MgLaAg2Zn2 (No. 164)
functional: DFT-PBEsol
DOS near E_F (about ±0.2 eV): 0.670 states/eV per atom

Fe2Ni3Pd (P4/mmm)
functional: rev-vdW-DF2
DOS near E_F (about ±0.2 eV): 0.918 states/eV per atom
spin polarisation in the vicinity of the Fermi level: -53.67 %
max. atomic spin moment m_s: 2.608 μ_B

TiRh3 (Pm-3m)
functional: optB88-vdW
DOS near E_F (about ±0.2 eV): 0.944 states/eV per atom
avg. Fermi velocity v_F: 4.014 10⁵ m/s

InGaNBi (No. 156)
functional: rMS-RPBEl
DOS near E_F (about ±0.2 eV): 0.250 states/eV per atom